DFT results

compound & theory & shortest distance across the interface [Å] & dipole-induced potential shift at the interface [eV] \\
\hline
Pd$_{13}$Te$_3$(110)/CdZnTe$_2$(100) [zincblende (110)] & r2SCAN+rVV10 & 2.43 & 0.601 \\
Li$_3$NbO$_4$(100)/tetragonal PbTiO$_3$(210) & r2SCAN+rVV10 & 1.91 & -0.518 \\